Computed values

r2SCAN gives oxygen vacancy in 1:1:1 amorphous In-Sn-Zn oxide (In:Sn:Zn cation ratio) (averaged over sites) (remark: a learned potential made the glass; probably too shallow; leaves out levels buried in the valence band, so may be too shallow; some of its traps are shallow in r2SCAN, and may ionise in a larger cell) a filled Kohn-Sham defect level relative to the conduction band minimum (charge 0) of -0.35 eV.
r2SCAN molecular dynamics gives the recoil ejection of Al from the surface of initially bare Al(110), then modified (added Br: 6.7 per nm²) (kick along the outward normal to the Al atom, which has 7 Al-Al and 2 Al-Br bonds to the surface and lies 2.24 Å below the highest atom, 0.90 nm² cell at 0 K, one trajectory after a recoil of 9.541 eV, the departing fragment being the kicked atoms with any ligands that hung on them, less any that have broken away) a kinetic energy of the departing fragment along the normal (at 6.6 fs) of 8.82 eV, a kinetic energy of the departing fragment along the normal (at 13.85 fs) of 5.91 eV, a kinetic energy of the departing fragment along the normal (at 21.97 fs) of 2.39 eV, a kinetic energy of the departing fragment along the normal (at 44 fs) of 0.20 eV, a kinetic energy of the departing fragment along the normal (at 149.56 fs) of 0.03 eV and a kinetic energy of the departing fragment along the normal (at 211.89 fs) of 0.30 eV.
ωB97M-V//ωB97X-D3(BJ) gives the gas-phase dissociation Ta(CH2SiMe3)Cl4 → TaCl4 + CH2SiMe3 (remark: not checked against measurements) a bond dissociation energy at 0 K of 2.55 eV.
r2SCAN+rVV10 gives a shorted capacitor of monoclinic (P21/c) ZrO2 (001) between RuAl(110) electrodes (8 cation planes thick, clamped to the polar phase's lattice, twofold axis a along the polar phase's long axis, CsCl-type RuAl strained to fit the film, abrupt single-domain model, planes counted from an interface, mean of both sides) (remark: not checked against measurements) a mean cation Bader charge in cation plane 1 of 2.45 e, a mean cation Bader charge in cation plane 2 of 2.67 e, a mean cation Bader charge in cation plane 3 of 2.67 e and a mean cation Bader charge in cation plane 4 of 2.67 e.